DFT results

IrS₄ in P2₁/c by r2SCAN+rVV10 -> exfoliation energy 23.6 meV/Å², exfoliation energy 71 meV/atom, layer states at Fermi level 0.43 per eV per atom, layer work function 5.91 eV, layer thickness between outermost nuclei 3.54 Å
CuIn₃P₂Te₂ in P-4m2, tellurium vacancy, growth conditions most conducive to defect formation by r2SCAN+rVV10 with HSE06 band edges -> formation energy with Fermi level at valence band top (charge +2) 2.29 eV, formation energy with Fermi level at valence band top (charge 0) 1.45 eV, formation energy with Fermi level at valence band top (charge -1) 2.81 eV, formation energy with Fermi level at valence band top (charge -2) 3.72 eV